Computed values

According to rev-vdW-DF2, Co/Si-terminated CoSi(100) with adsorbed Co(CO) has a shortest bond from adsorbate Co to surface Si of 2.19 Å, a shortest bond from adsorbate Co to surface Co of 2.51 Å, a shortest bond from adsorbate C to surface Co of 1.78 Å, a Co-C bond length within the adsorbate of 2.00 Å and a C-O bond length within the adsorbate of 1.18 Å. According to rev-vdW-DF2, CoCl2 adsorbed on Si-terminated CoSi2(111) has a shortest bond from adsorbate Co to surface Si of 2.33 Å, a shortest bond from adsorbate Co to surface Co of 2.58 Å, a shortest bond from adsorbate Cl to surface Si of 2.22 Å and a longest Co-Cl bond length within the adsorbate of 2.36 Å.